compound & space group & case & method & remark & result \\
\hline
(100)-oriented orthorhombic dicalcium plumbide surface & Pnma, #62 & t_film = 18.4 Å & GGA-PBEsol & - & mean distance to the nearest neighbour 3.199 Å; distance between the film's outermost nuclei 17.83 Å; shortest distance between two atoms 3.102 Å \\
(100)-oriented tetragonal Cs2CuAuCl6 surface & I4/mmm, #139 & t_film = 14.2 Å & r²SCAN & - & calculated smallest direct gap 0.680 eV \\
(100)-oriented tetragonal SrYSe2F surface & P4/nmm, #129 & t_film = 4.1 Å & PET-MAD-S 1.6+D3(BJ) (machine-learned potential) & - & surface energy 0.68 J/m² \\
Al2B2P3As & P3m1 & - & r²SCAN & - & formation energy -0.24 eV per atom \\
(10-11)-oriented hexagonal ThCd2 surface & P6/mmm, #191 & t_film = 13.3 Å & GGA-PBEsol & - & surface energy 1.09 J/m² \\
rhombohedral SrPtAl2 & R-3m, #166 & point defect V_{Sr}^×, 32 atoms/cell & r²SCAN & - & density of states within about 0.4 eV of the Fermi level 0.444 states/eV per atom \\
(100)-oriented tetragonal KCdAs surface & P4/nmm, #129 & t_film = 11.3 Å & TASK & - & electron affinity 1.63 eV \\
tetragonal LiAgGa2S4 & I-42m, #121 & point defect Zn_{Ga}, substitution level 1/8 & LDA & doubtful: the moment doesn't fit the electron count, so bands are partly filled on this k-mesh & net spin moment of the cell 0.868 μB; largest spin moment on one atom 0.083 μB \\
NbNi2 & Cmcm & (100) surface, 7.8 Å film & HSE & - & work function 5.37 eV \\
orthorhombic Cr2NiB2 & Immm, #71 & - & LDA & - & density of states within about 0.2 eV of the Fermi level 0.579 states/eV per atom \\
cubic Cr2Rh & Fd-3m, #227 & - & rev-vdW-DF2 & - & density of states within about 0.4 eV of the Fermi level 0.893 states/eV per atom \\
YScSb2 & - & (001) film, about 8 Å thick ({110} on the underlying cubic axes), with P for the outermost Sb & HSE & - & electron affinity 3.17 eV \\
Ru2PtCoAl4 & P4/mmm & Fe substituting for Ru (site 1 of 2), 1 in 8 & GGA-PBEsol & - & substitution energy 0.61 eV \\
(010)-oriented monoclinic ordered Cd0.8Hg0.2Se0.2Te0.8 surface & Cm, #8 & t_film = 9.1 Å & HISS & doubtful: it includes the strain energy of another functional's geometry & surface energy 0.24 J/m² \\
(100)-oriented tetragonal Sr3BiS4 surface & I4/mmm, #139 & t_film = 12.0 Å & GGA-PBEsol & - & work function 3.18 eV \\
MgIn6Sn2 & P-3m1 & (11-20) surface, 7.8 Å film & optB88-vdW & doubtful & density of states within about 0.2 eV of the Fermi level 0.401 states/eV per atom \\
trigonal Co3Ni5Cu2 & P3m1, #156 & - & optB86b-vdW & - & density of states within about 0.4 eV of the Fermi level 1.111 states/eV per atom; spin polarisation near the Fermi level -65.05 %; largest spin moment on one atom 1.664 μB \\
orthorhombic ScGe3 & Cmcm, #63 & point defect Ge_{Sc}^×, in the germanium-rich limit, using a cell of 32 atoms & r²SCAN+SOC & doubtful: it includes the strain energy of another functional's geometry & formation energy 2.77 eV \\
(10-10)-oriented hexagonal YNi2Ge surface & P6_3/mmc, #194 & t_film = 10.5 Å & LDA & doubtful: it includes the strain energy of another functional's geometry & surface energy 2.18 J/m² \\
tetragonal ordered Ta0.5Nb0.5C & I4_1/amd, #141 & - & PET-OMAD-S (machine-learned potential) & - & bulk modulus 289 GPa \\
monoclinic LaTl5S4 & C2/m, #12 & - & PET-OMat-S (machine-learned potential) & - & bulk modulus 13 GPa \\
monoclinic magnesium dititanate & C2/c, #15 & point defect Bi_{Ti}, substitution level 1/12 & HSE & - & substitution energy 8.38 eV \\
orthorhombic Ti2MoGe2Si4 & C222, #21 & - & PET-OMat-S (machine-learned potential) & - & formation energy -0.44 eV per atom \\
rhombohedral ordered Cd0.25Hg0.75Se0.75S0.25 & R3m, #160 & - & mBEEF & - & volume 28.7 Å³ per atom \\